Computed values

crystal; space group; functional; result
Ca4Hf3ZrTe12; P-1; PBEsol; "crystal density 6.484 g/cm³; mean nearest-neighbour distance 2.904 Å; cell length a 7.159 Å; length of lattice vector b 7.800 Å; c-axis length 10.63 Å; average distance from Hf to its 6 nearest neighbors 2.857 Å"
BaSrBiSb5; P4/mmm; PBEsol; "crystal density 7.364 g/cm³; mean nearest-neighbour distance 3.423 Å; cell length a 4.980 Å; c-axis length 9.482 Å; average distance from Bi to its 12 nearest neighbors 3.446 Å; average distance from Sb to its 12 nearest neighbors 3.470 Å"
AlIn3Ga2N6; P1; PBE; "crystal density 6.085 g/cm³; mean nearest-neighbour distance 1.992 Å; cell length a 5.464 Å; length of lattice vector b 5.854 Å; c-axis length 5.856 Å; average distance from In to its 4 nearest neighbors 2.179 Å"
Rh2CdGe3; Fmm2; PBE; "crystal density 8.717 g/cm³; mean nearest-neighbour distance 2.644 Å; cell length a 5.592 Å; length of lattice vector b 8.880 Å; c-axis length 8.226 Å; average distance from Ge to its 15 nearest neighbors 3.085 Å"